Compound & Symmetry & System & Functional & Remark & Result \\
\hline
Cu & Fm-3m, #225 & Pb impurity on the (111) surface, unreconstructed stepped (332) slab, type-B close-packed step edge with a triangular microfacet, terraces 11.7 Å across, 7.6 Å of step per Pb atom & RPBE on rescaled PBEsol geometries & the same calculation in r2SCAN+rVV10 missed its lab check; sensitive to the k-mesh & step-edge binding energy Eb (most favourable terrace site to most favourable step site, positive for attraction to the step) 0.33 eV; change in step energy per unit length on moving Pb from the terrace to the step -42 meV/Å; log10 of the step-to-terrace site occupancy ratio (most stable site of each, dilute Boltzmann estimate at 25 °C) 5.5; log10 of the step-to-terrace site occupancy ratio (most stable site of each, dilute Boltzmann estimate at 200 °C) 3.5; log10 of the step-to-terrace site occupancy ratio (most stable site of each, dilute Boltzmann estimate at 400 °C) 2.4 \\
Al1 Ru1 & Pm-3m, #221 & atomic H_ads on the (110) face, unreconstructed vicinal (5 4 -1) surface, steps along [1-11], terrace width 10.9 Å, one H atom per 10.3 Å of step length & r²SCAN+rVV10 on rescaled PBEsol geometries & this method missed its lab check; run without spin, though a magnetic state may lie lower & step-edge binding energy Eb (most favourable terrace site to most favourable step site, positive for attraction to the step) -0.06 eV; change in step energy per unit length on moving H from the terrace to the step 6 meV/Å; log10 of the step-to-terrace site occupancy ratio (most stable site of each, dilute Boltzmann estimate at 25 °C) -1.0; log10 of the step-to-terrace site occupancy ratio (most stable site of each, dilute Boltzmann estimate at 200 °C) -0.6; log10 of the step-to-terrace site occupancy ratio (most stable site of each, dilute Boltzmann estimate at 400 °C) -0.4 \\
W & Im-3m & solute Al on the (110) surface, unreconstructed, with the step along [1-11], on the vicinal (5 4 -1) surface with terraces 11.6 Å wide, one Al per 8.2 Å of step & r²SCAN+rVV10 on rescaled PBEsol geometries & this method missed its lab check & step-edge binding energy Eb (most favourable terrace site to most favourable step site, positive for attraction to the step) 0.23 eV; change in step energy per unit length on moving Al from the terrace to the step -29 meV/Å; log10 of the step-to-terrace site occupancy ratio (most stable site of each, dilute Boltzmann estimate at 25 °C) 4.0; log10 of the step-to-terrace site occupancy ratio (most stable site of each, dilute Boltzmann estimate at 200 °C) 2.5; log10 of the step-to-terrace site occupancy ratio (most stable site of each, dilute Boltzmann estimate at 400 °C) 1.8 \\